First-principles data

Crystal  Symmetry  System  Theory  Remark  Result
Na4OI2  I4/mmm  (100) surface, 6.9 Å film  HISS  -  calculated band gap 3.80 eV
InGaSSe  C2/m, no. 12  neutral O interstitial (O(i)), supercell of 24 atoms  DD-PBE0  -  calculated largest energy gap near the Fermi level 1.875 eV; calculated E_LUMO − E_HOMO 1.875 eV
ZnO2  Pa-3, no. 205  (110) slab, 6.9 Å slab  HSE06  -  E_vac − E_VBM 6.62 eV
tetragonal PdO  P42/mmc  neutral Li interstitial, 32-atom cell, O-rich  PBEsol  -  defect formation enthalpy ΔHf -0.52 eV
LaZnAl  C2/m, no. 12  (110) slab, 11.8 Å slab  PBEsol  -  DOS near EF (about ±0.2 eV) 0.683 states/eV per atom
TiSn2  Fddd, no. 70  neutral missing Ti atom (v(Ti)), supercell of 36 atoms  r2SCAN+SOC  -  DOS near EF (about ±0.4 eV) 0.670 states/eV per atom
Co2Pt3Cu  P4/mmm, no. 123  (101) slab, 5.2 Å slab  HSE06  -  net magnetization 0.95 Bohr magnetons per atom
Ga6Te2Se3S  Cm, no. 8  two-dimensional crystal, thickness of 2 layers  r2SCAN+D3(BJ)  doubtful  E_vac − E_VBM 5.73 eV
Ta2NbW5  Pmm2, no. 25  neutral missing W atom (v(W)) (site 2 of 3), supercell of 32 atoms  r2SCAN+SOC  -  DOS near EF (about ±0.4 eV) 0.784 states/eV per atom
TaPd2Cu  P4/mmm, no. 123  (110) slab, 4.0 Å slab  PBEsol  -  surface energy σ 2.20 J/m²
La4O  R-3m, no. 166  Ba atom occupying a La lattice site (Ba(La)) (12-fold site), substituted fraction x = 1/28  SOGGA  -  DOS near EF (about ±0.4 eV) 1.037 states/eV per atom
AgInSnSe4  Imma, no. 74  -  PET-OMAD-S (machine-learned potential)  -  ΘD (elastic) 188.3 K